aqueous-phase reaction of H2O with Si(SiH3)F2-SiH3 (Si cluster model) that breaks the Si-Si bond, associative route in pure H₂O, 3 explicit waters in addition to the reactants
functional: PBE0-D3(BJ)/SMD//B3LYP-D4
remark: this method missed its lab check; in ωB97M-V/SMD it lies below a neighboring minimum, so is no barrier from that side
Gibbs energy of the third transition state relative to the separated reactants (3 H transfers, 25 °C): 60.3 kJ/mol

the reaction Ni(cyclo[C(CHCH3)CHCHCHCH])* → Ni* + cyclo[C(CHCH3)CHCHCHCH]* on Ni/Si-terminated NiSi(111)
functional: RPBE//rev-vdW-DF2
remark: the saddle has no imaginary mode on a rigid slab; the surface itself rearranges; the saddle is mainly another motion than the bond's breaking
activation barrier from the adsorbed reactant: 1.18 eV

Co(CH3CH(CH3)NC(CH3)NC(CH3)CH3) adsorbate on CoSi(100) with mixed Co/Si termination
functional: optB88-vdW//rev-vdW-DF2
remark: the same calculation in rev-vdW-DF2 missed its lab check
formation energy (against Co(s), CH4(g), NH3(g) and H2(g)): 5.61 eV

solid Rh(C8H12)(C9H7) (C8H12 has SMILES CC1=C(C)C(C)=C1C, C9H7 has SMILES c1cc[c-]2cccc2c1), molecular crystal, space group P21, 2 formula units per primitive cell, hypothetical packing copied from the Co analogue
functional: rev-vdW-DF2
remark: this method missed its lab check on differences between like compounds; probably too high, as the crystal has no thermal expansion or disorder
sublimation entropy at 298 K and 1 bar: 220 J/(mol K)

PhSH adsorbed on hydroxylated α-Al2O3(0001), with 15.3 bridging OH per nm², undissociated, 0.73 molecules/nm²
functional: ωB97M-V//r2SCAN+rVV10
remark: not checked against measurements
adsorption energy (negative if bound): -0.82 eV

monoclinic ZrO2(-111), hydroxylated (4.5 bridging OH per nm²), reaction O-[C3H9Si]* + HfCl4 → O-HfCl3* + [C3H9Si]Cl at a full inhibitor layer of (dimethylamino)trimethylsilane (bound by SiMe3(NMe2) + H* → SiC3H9* + C2H7N; 3.0 per nm²), 1.33 nm² supercell, gas pressure 10 Pa
functional: transition-state theory on rev-vdW-DF2//r2SCAN+rVV10
remark: not checked against measurements; from a constrained structure, not a true saddle; the top may be a constrained point on the way into the layer; with estimated vibrations
Arrhenius activation energy of the reaction from the adsorbed state (250 °C): 1.03 eV
log10 of the rate constant of the reaction from the adsorbed state in s⁻¹ (250 °C): 2.7
log10 of the reverse rate constant in s⁻¹ (250 °C): 3.2
log10 of the reaction probability per collision (250 °C): -11.9

densified non-crystalline SiO2, one Ne atom, lowest-energy site in one cell, centered 2.8 Å from the nearest atom of the pristine glass, shortest contact Ne–O 2.83 Å
functional: r2SCAN+rVV10
remark: not checked against measurements; the glass is a bond-switching model
solution energy (from the free gas, negative if bound): -0.14 eV
zero-point correction to the solution energy: 0.01 eV

gaseous Mo(CO)6, 10 Pa diluted in 100 Pa N2
functional: unimolecular rate theory on ωB97M(2)//PBE0-D3(BJ)
remark: the same calculation in ωB97M-V missed its lab check on main-group rates
log10 of an upper bound on the total one-step unimolecular decomposition rate in s⁻¹ (100 °C): -4.6
log10 of an upper bound on the total one-step unimolecular decomposition rate in s⁻¹ (200 °C): 0.3
log10 of an upper bound on the total one-step unimolecular decomposition rate in s⁻¹ (300 °C): 3.5
log10 of an upper bound on the total one-step unimolecular decomposition rate in s⁻¹ (400 °C): 5.2
temperature at which an upper bound on the total one-step unimolecular decomposition rate reaches 0.01 s⁻¹: 145 °C

clean monoclinic HfO2(001), ordered monolayer of the alcohol C8H18O (R-OH → RO* + H*, R = octyl, H* on a surface anion), surface density 3.79 molecules per nm², 1 in each cell
functional: rev-vdW-DF2
remark: not checked against measurements
reaction energy per molecule (from the uncoated surface and the gas, negative if favourable): -2.69 eV
reaction energy per area (from the uncoated surface and the gas, negative if favourable): -10.2 eV/nm²

amorphous In-Ga-Zn-O (In:Ga:Zn = 1:2:1), In atom (bonded to 5 O; 3.73 Å from the defect) at an O vacancy holding two H (charge 0; as two H on metals; the missing O was bonded to 1 Ga and 3 Zn; nearest metals Zn at 1.7 Å, Zn at 1.9 Å, Zn at 1.9 Å, Ga at 2.4 Å and In at 3.5 Å)
functional: r2SCAN meta-GGA
remark: such values missed their lab check, which had only other elements; a learned potential made the glass; includes a lasting rearrangement of the glass
quadrupole coupling C_Q of ¹¹⁵In: 116 MHz
field-gradient asymmetry η: 0.87

molybdenum phosphide MoP in #187, unsupported (11-20) film with a thickness of 1.13 nm, made, d = 7 ML, current parallel to [0001], T = 300 K
functional: PBEsol on rescaled r2SCAN geometries
remark: not checked against measurements; functionals differ widely on its moments; very sensitive to the Fermi level
ballistic conductance per width (Fermi level shifted by -0.2 eV): 9.32 G₀/nm
ballistic conductance per width (Fermi level shifted by -0.1 eV): 7.78 G₀/nm
ballistic conductance per width (Fermi level shifted by +0.1 eV): 9.01 G₀/nm
ballistic conductance per width (Fermi level shifted by +0.2 eV): 9.43 G₀/nm

gas-phase dissociation Ga(allyl)Me2 → GaMe2 + allyl
functional: ωB97M-V//ωB97X-D3(BJ)
remark: not checked against measurements
bond dissociation energy at 0 K: 2.55 eV

H/Si0.5Ge0.5(100)-(2×1) at a coverage of one H on each dimer atom, etch step (*Si)Si(OH)3 + H2O(g) + H2O(g) → *SiH + H2O(g) + Si(OH)4(g) (H2O breaking the last Si-Si back bond, with a second H2O as the proton's relay; once the site has reacted with 2 H2O), 1.22 nm² cell, at the silicon atom that initially has bonds of 1.63, 1.64 and 1.65 Å to oxygen and 2.36 Å to silicon and loses the 2.36 Å bond
functional: rev-vdW-DF2//r2SCAN+rVV10
remark: r2SCAN+rVV10 missed its lab check on barriers; one random arrangement of the alloy
activation barrier (from the adsorbed state): 1.04 eV
transition-state energy (relative to the separated reactants): 0.06 eV

bare wz-ZnO(10-10) slab, etch step COF2(g) → COF (on 1 O and 1 Zn) + F (on 2 Zn) (COF2 breaking its C-F bond), 1.34 nm² supercell
functional: r2SCAN+rVV10
highest occupied level of the slab (before the step, relative to vacuum): -5.91 eV
lowest unoccupied level of the slab (before the step, relative to vacuum): -4.68 eV
change in the cell's outward dipole (with the products adsorbed, from the surface before the step): -0.23 e Å

adsorbate-free Ir (111) facet, surface Ir atom (bonded to 9 Ir, and to Sn of the adsorbate; level with the adsorbate-free surface's top heavy atom; one of 2 alike) beside intact adsorbed Sn(NMe2)4, areal coverage of 0.98 per square nanometer
functional: r2SCAN on r2SCAN+rVV10 geometries
remark: partly dissociated, with a bond stretched by over 18%; at best metastable, as a reacted form is lower
Bader charge of Ir (ground state): -0.22 e
Bader charge of Ir (with the core hole, counting its charge): -0.36 e

bare Cu(111), Si atom (in SiH3; bonded to 3 H, and to 3 Cu of the surface) of the adsorbed product of the step SiH4 → SiH3* + H*, coverage 1.14 per nm²
functional: PBEsol ΔSCF on r2SCAN+rVV10 geometries
remark: its lab check passed, but had no case like this; the product may have lower forms
core-level Si 2p3/2 binding energy (from the Fermi level, calibrated to one measured line): 99.65 eV